At the r²SCAN on HSE06 geometries level, Al on C's site next to Sn on C's site in C (space group Fd-3m) (charge 0, spin 1/2, about Cs symmetry, nucleus: C with 4 C at 1.50 to 1.55 Å, 4.33 Å from the atom with the most spin, mean of 2 alike) (remark: in a test radical the isotropic part was over 25% off the all-electron value) shows an isotropic ¹³C hyperfine coupling constant of 18.4 MHz and a ¹³C anisotropic hyperfine parameter b (A∥ = a + 2b) of 1.69 MHz. At the RPBE ΔSCF on r²SCAN+rVV10 geometries level, an F atom (in F4Mo; bonded to Mo; one of 2 alike) of reacted MoF6 (split into F4Mo (on Ta) and 2 × F (on Ta)) on bare θ-TaN(0001), ending in Ta (coverage 1.12 per nm²) (remark: not checked against measurements; the surface is metastable, as it has a lower form; other products may be lower) shows a BE(F 1s) + Φ(adsorbate-free surface) − BE(F 1s, F bonded to Mo in MoF₆ gas) of -3.97 eV. According to rev-vdW-DF2, the band of the torsion of CH3 bonded to three Rh (one mode per cell) at the reacting site after the step InMe3 → InMe2* + Me* on bare rhodium (111) substrate (1.0 nm² cell) (remark: such values missed their lab check in r2SCAN+rVV10; the product may have lower forms) has a harmonic frequency of 415 cm-1. At the PBEsol on HSE06 geometries level, a substitutional scandium impurity at the hafnium site complexed with a substitutional strontium impurity at the hafnium site in HfZrO₄ (space group Pc) (polar orthorhombic phase, Hf and Zr in alternate (001) planes, charge 0, spin 1/2, about C1 symmetry, nucleus: Zr with 7 O at 2.01 to 2.29 Å, 4.04 Å from the atom with the most spin) (remark: a lower, rearranged state exists) shows a CQ(⁹¹Zr) of 24.3 MHz and an atomic spin population (Voronoi partitioning) of 0.010 electrons. According to rev-vdW-DF2, the surface reaction SiI₃CH₃(a) → SiI₂CH₃(a) + I(a) on the Si termination of HfSi(210) (unit cell axes b < c < a) (remark: this method missed its lab check; an adsorbate has partly split; it probably has a faster way to split; no saddle was found on the path; the top lies below the separated reactants or products) has an Ea along the proposed path (from the adsorbed reactant) of -0.04 eV. According to r2SCAN, F-43m AlAs containing 3.4×10²⁰ cm⁻³ of Zn_Al defects (1.56% of Al sites) (periodic array of neutral dopants, at the undoped r2SCAN lattice, no spin-orbit coupling) (remark: not checked against measurements) has a band velocity at the Fermi surface normalized to the undoped band's (corrected for the dopant array's band folding) of 0.93, a retained spectral weight (unfolded band, Fermi surface) of 82 %, a zinc admixture in the band at the Fermi energy of 3.3 % and a host band weight on the substitution site before doping (at the Fermi surface) of 0.3 %. At the r2SCAN level, a Ga atom (bonded to 5 O; 2.62 Å from the defect) at interstitial H (charge -1; as a hydroxyl; nearest metals In at 2.4 Å, Ga at 2.6 Å, In at 2.8 Å, Ga at 3.1 Å and Ga at 3.3 Å) in amorphous In-Ga oxide (In:Ga = 1:1) (remark: not checked against measurements; a learned potential made the glass; metals trap two of the electrons, and in HSE06 such forms are almost never as stable as charge +1; without the cell's charged background, about 0.2 eV higher per unit of positive charge; with the core hole its sign may differ) shows an initial-state Ga 1s core-level binding energy shift relative to the Ga average in the defect-free film of -0.05 eV and a defect-induced initial-state shift in the Ga 1s binding energy of the same atom of 0.35 eV. At the HSE06 level, a substitutional chromium impurity at the lanthanum site in hexagonal La₂O₃ (space group P3̄m1) (charge +1, spin 1, about C3v symmetry, nucleus: O with 1 Cr at 1.82 Å and 3 La at 2.40 to 2.41 Å, 1.82 Å from the atom with the most spin) shows a principal component of A(¹⁷O) with the smallest absolute value of -5.05 MHz, a ¹⁷O A-tensor eigenvalue of intermediate magnitude of -5.05 MHz, a principal component of A(¹⁷O) with the largest absolute value of 9.40 MHz and a core correction A1c to the ¹⁷O Fermi-contact hyperfine coupling of 3.00 MHz. At the ωB97X-D3(BJ) level, the proton-transfer transition state of the gas-phase ligand exchange HfI₄ + HN(CH₃)₂ → Hf(N(CH₃)₂)I3 + HI (singlet path) shows an incipient H–I bond distance of 1.66 Å and a Mayer bond order of the forming H-I bond of 0.83. At the r²SCAN ΔSCF on r²SCAN+rVV10 geometries level, a C atom (bonded to 3 H and N; one of 4 alike) of intact adsorbed SiMe2(NMe2)2 on hydroxylated anatase TiO₂(001) surface (4.7 terminal OH/nm²) (coverage 0.78 per nm²) (remark: not checked against measurements; the real surface's full reconstruction is left out; at best metastable, as a reacted form is lower) shows a C 1s binding energy shift relative to C bonded to 3 H and one N in gas-phase SiMe2(NMe2)2 of -0.52 eV, a ΔBE_initial(C 1s) vs. C bonded to 3 H and N in SiMe2(NMe2)2(g) of 0.87 eV and a core-hole screening component of the C 1s XPS chemical shift (relative to C with 3 H and one N as bonded neighbors in SiMe2(NMe2)2 vapor) of -1.39 eV. At the PBEsol level, Mg-doped polar orthorhombic Hf₀.₅Zr₀.₅O₂ (Pca2₁) with Mg on 3.12% of cation sites and charge-compensating vacancies on 1.56% of O sites (clamped to the polar phase's (001) plane at +3% biaxial strain, in its own lowest orientation, one quasi-random Zr16Hf15MgO63 cell) (remark: not checked against measurements) shows a calculated bandgap (counting any defect levels) of 3.73 eV. According to r²SCAN-D4//ωB97X-D3(BJ), the gas-phase conversion of VCl₄ to V(OOH)Cl₃ via protonolysis by H₂O₂ with release of HCl (remark: the same calculation in ωB97M-V missed its lab check on transition metals' reaction enthalpies) has a ΔHr(T = 298 K) of -25.9 kJ/mol. According to RPBE//rev-vdW-DF2, dissociation of adsorbed Pt(cyclo[CH₂CH₂CHCHCH₂CHCHCH]) into Pt* and cyclo[CH₂CH₂CHCHCH₂CHCHCH]* on Pt(111) (remark: the saddle has no imaginary mode on a rigid slab; the barrier may be too low, as DFT didn't follow the whole path; the barrier may be far too high, as the path may not begin at the reactant's lowest pose; DFT didn't follow the whole path) has a forward activation barrier from the adsorbed reactant of 1.77 eV. According to HSE06, the C interstitial near the Al₂O₃/4H-SiC(0001) interface (2.8 Å into the amorphous Al2O3 from interface 1, the Si face, (0001), of 4H-SiC against Al2O3, bonded to 1 Al + 2 O at charge +2, bonded to 2 Al + 1 H + 1 O at charge -2) (remark: one site in one model; its rebonding leaves an atom further out short of a bond; the defect moves or rebonds away from this site; this method missed its lab check) has a trap energy ET − EV for the 0/-1 transition, with EV of 4H-SiC of 1.87 eV, a depth of the 0/-1 charge transition level below the conduction band edge of 4H-SiC of 1.27 eV, a 0/-1 trap level above the valence band edge of amorphous Al₂O₃ of 3.74 eV and an Ec − E(0/-1), amorphous Al₂O₃ of 1.69 eV. At the r²SCAN+rVV10 on r²SCAN geometries level, Rh_i in amorphous TiSi₂O₆ (charge +1, mean over cells) (remark: not checked against measurements; a learned potential made the glass) shows an overall barrier to travel 10 Å from the most stable position of 1.25 eV. At the r²SCAN-D4//ωB97X-D3(BJ) level, the gas-phase abstraction SiH(N(CH3)2)3 + CH3 → Si(N(CH3)2)3 + CH4 (remark: the same calculation in ωB97M-V missed its lab check on activation energies) shows an enthalpy of the doublet transition state relative to the separated reactants at 298 K of 22.2 kJ/mol. According to r²SCAN-D4//ωB97X-D3(BJ), the gas-phase protolysis ScBr3 + CH3C(O)OH → Sc(CH3C(O)O)Br2 + HBr (remark: the same calculation in ωB97M-V missed its lab check on transition metals' reaction enthalpies) has a ΔHr(T = 298 K) of -70.2 kJ/mol. At the r²SCAN on HSE06 geometries level, Mo on Al's site in α-Al2O3 (space group R-3c) (charge 0, spin 3/2, about C3 symmetry, nucleus: Al with 6 O at 1.82 to 1.99 Å, 3.27 Å from the atom with the most spin, mean of 3 alike) shows an atomic spin population (Voronoi partitioning) of 0.004 electrons. At the transition-state theory on HSE06-D3(BJ)//r²SCAN+rVV10 level, the reaction S (adatom) + Ge (top layer) → S (top layer) + Ge (adatom) (an adatom's exchange into the top layer) on clean Ge(001)-(2×1) (2.56 nm² cell) (remark: not checked against measurements) shows a log10(k/s⁻¹) at 300 °C of 2.7, a log10(k/s⁻¹) at 400 °C of 4.3 and a log10(k/s⁻¹) at 500 °C of 5.4. According to r2SCAN, an O atom (bonded to 1 In and 2 Ga; 3.95 Å from the defect) at an O vacancy holding one H (charge -1; as H on metal; the missing O was bonded to 1 In and 2 Zn; nearest metals Zn at 1.8 Å, Zn at 2.0 Å, In at 2.1 Å, In at 3.3 Å and Ga at 3.4 Å) in amorphous oxide with a metal composition of In:Ga:Zn = 3:1:2 (remark: not checked against measurements; a learned potential made the glass; it may ionize in a larger cell; metals trap two of the electrons, and in HSE06 such forms are almost never as stable as charge +1; without the cell's charged background, about 0.2 eV higher per unit of positive charge; with the core hole its sign may differ) has an initial-state O 1s core-level binding energy shift relative to the O average in the defect-free film of -0.35 eV and a defect-induced initial-state shift in the O 1s binding energy of the same atom of -0.51 eV. At the r2SCAN level, an O atom (bonded to 3 Ga at 1.81 to 1.92 Å) in amorphous GaZnO_x (Ga/Zn = 2/1) (defect-free, quenched sample 8) (remark: such values missed their lab check; a learned potential made the glass) shows an electric quadrupole coupling constant C_Q of the O-17 nucleus of 5.94 MHz and an asymmetry parameter of the nuclear quadrupole interaction of 0.30. According to LDA, wurtzite-type GaN with strontium substituted on 25% and silicon on 25% of the cation sites (stress-free, one quasi-random Ga24Sr12Si12N48 cell, single domain) (remark: not checked against measurements) has a piezoelectric stress coefficient e31 of -0.34 C m⁻², a piezoelectric stress coefficient e15 of -0.27 C m⁻² and a thin-film piezoelectric stress constant e31,f (clamped) of -0.56 C m⁻². According to r²SCAN+rVV10, the reaction Si-O + H2S → Si-SH + H-O of one molecule with one Si-O bond in amorphous organosilicate dielectric (SiCOH) with a CH₂ bridge fraction of 0.25 (model composition Si₃₂C₁₆O₄₈H₃₂) (at one 1.62 Å bond picked as typical, with the attacked Si bonded to 4 O, and the leaving O to 2 Si at an angle of 136° to the bond) (remark: this method missed its lab check on reaction energies; the glass is a bond-switching model) has a Gibbs free energy of reaction at 25 °C with each gas at 1 bar of 2.00 eV, a Gibbs free energy of reaction at 400 °C with each gas at 1 bar of 2.64 eV and a Gibbs free energy of reaction at 900 °C with each gas at 1 bar of 3.44 eV. According to LAK on r²SCAN geometries, an O atom (bonded to 1 In, 1 Ga and 1 Zn; 2.91 Å from the defect) at interstitial H (charge -1; as H on metal; nearest metals Ga at 1.6 Å, Ga at 2.0 Å, Ga at 2.9 Å, In at 3.0 Å and Zn at 3.3 Å) in amorphous oxide with a metal composition of In:Ga:Zn = 1:3:6 (remark: such values missed their lab check; a learned potential made the glass; usually not the lowest form at this charge) has an electric quadrupole coupling constant C_Q of the O-17 nucleus of 4.41 MHz.